First-principles data

compound & space group & system & method & remark & lowest antisite pair formation energy [eV] \\
\hline
GdAgSe$_{2}$ & R$\bar{3}$m & elements: metals & DFT (r2SCAN) & - & 0.39 \\
La3CoZn & C2/m & - & DFT (r2SCAN) & another defect is cheaper & 0.66 \\
B2 FeRh & Pm-3m & - & DFT (r2SCAN) & - & 0.82 \\
Sm$_{2}$RhGe$_{3}$ & Fmmm & - & DFT (r2SCAN) & - & 0.94 \\
CuGeAsS & Pca2$_{1}$ & elements: metals & DFT (r2SCAN) & - & 1.05 \\
Mn5B3 & I4/mcm & - & DFT (r2SCAN) & - & 3.76 \\
YZn12 & I4/mmm & - & DFT (r2SCAN) & - & 1.81 \\
Lu3BiSe2 & P-3m1 & - & r²SCAN+rVV10 & - & 4.92 \\
Cu2SiTe3 & Cc & - & DFT (r2SCAN) & another defect is cheaper & 1.28 \\
Mg$_{2}$IrAl$_{3}$ & P6$_{3}$/mmc & - & DFT (r2SCAN) & - & 0.62 \\
Ca$_{2}$GaGeN & P2$_{1}$/m & - & DFT (r2SCAN) & - & 0.86 \\
ThFeCo$_{4}$Si$_{3}$ & P4/mmm & - & DFT (r2SCAN) & - & 1.02 \\
NaBiSe$_{2}$ & R$\bar{3}$m & - & DFT (r2SCAN) & - & 0.66 \\
Rh$_{7}$Al & Fm$\bar{3}$m & - & DFT (r2SCAN) & - & 0.75 \\
La2Si3 & P-1 & - & DFT (r2SCAN) & another defect is cheaper & 2.45 \\
SrCaCu & Cmcm & - & r²SCAN+rVV10 & - & 0.16 \\
η-Mo$_{3}$Mn$_{3}$C & - & - & DFT (r2SCAN) & - & 0.73 \\
orthorhombic dicalcium stannide & - & elements: metals & DFT (r2SCAN) & another defect is cheaper & 4.40 \\
SrCu$_{2}$GeSe$_{4}$ & Ama2 & - & DFT (r2SCAN) & - & 1.70 \\
Bi$_{6}$TeO$_{12}$ & R$\bar{3}$ & elements: metals & r²SCANh & - & 1.72 \\
silicon monotelluride (SiTe) & R3m & elements: metals & r²SCAN+rVV10 & - & 0.22 \\
YCu$_{2}$Ga$_{2}$ & I4/mmm & elements: metals & DFT (r2SCAN) & - & 0.48 \\
chalcopyrite CuBSe$_{2}$ & I$\bar{4}$2d & - & hybrid DFT (HSE06) & - & 2.57 \\
CaZn$_{2}$As$_{2}$ & P$\bar{3}$m1 & elements: metals & DFT (r2SCAN) & - & 2.69 \\
Cu2CdGeSeS3 & Cm & - & DFT (r2SCAN) & - & 0.35 \\
Sc$_{6}$Co$_{5}$Ru & Immm & - & DFT (r2SCAN) & - & 0.02 \\
Ti$_{4}$SiN$_{3}$ & P6$_{3}$/mmc & - & DFT (r2SCAN) & - & 3.38 \\
Ca2Ni7 & R-3m & - & DFT (r2SCAN) & - & 2.45 \\
HgIn$_{4}$As$_{4}$Se & R3m & - & DFT (r2SCAN) & - & 0.04 \\
NaBiTe$_{2}$ & R$\bar{3}$m & - & r²SCAN+rVV10 & - & 0.82 \\
La$_{5}$AgTe$_{4}$ & Immm & - & DFT (r2SCAN) & - & -0.13 \\
Hf3Co8Cu & Cmcm & elements: metals & DFT (r2SCAN) & - & 0.36 \\